Task: estimate the DFT-PBEsol result for Sc9NiPd2 (Immm).
Answer: B0 73 GPa

Task: estimate the PET-MAD-S 1.6 (machine-learned potential) result for WVRu6 (P-6m2).
Answer: B0 248 GPa

Task: estimate the DFT-PBEsol result for CsIrO2 (P-3m1).
Answer: B0 123 GPa

Task: estimate the hybrid DFT (HSE06) result for SrIr2As2 (I4/mmm).
Answer: B0 100 GPa

Q: What does r2SCAN+D3(BJ) give for Eu4AgAs (Cmmm)?
A: The B0 is 27 GPa.

Task: estimate the PET-OMat-S (machine-learned potential) result for Cd3HgZn2Se6 (Cm).
Answer: B0 46 GPa

Q: What does MACE-MPA-0 (machine-learned potential) give for Be3Mg3S5Te (P3m1)?
A: The B0 is 64 GPa.

Q: What does DFT-PBEsol give for MgRh6Si4 (P-6m2)?
A: The B0 is 216 GPa.

Q: What does MACE-MPA-0 (machine-learned potential) give for K2TlAsCl6 (R3)?
A: The B0 is 12 GPa.

Task: estimate the DFT-PBEsol result for Ti4N3 (I4/mmm).
Answer: B0 250 GPa

Task: estimate the PET-OMat-S (machine-learned potential) result for BeZnGe2N4 (I-4).
Answer: B0 173 GPa

Task: estimate the DFT-PBEsol result for KTlBa2Br6 (R3).
Answer: B0 16 GPa